Simulation summary

Within LDA, Rb2MoOCl5 [I4mm] (-1% biaxial strain in the (110) plane) is found to have a maximum atom-resolved spin moment of 0.764 μ_B.
Within SCAN+rVV10, YMn3Al3GaO12 [R-3] (spins parallel) is found to have a maximum atom-resolved spin moment of 3.731 μ_B.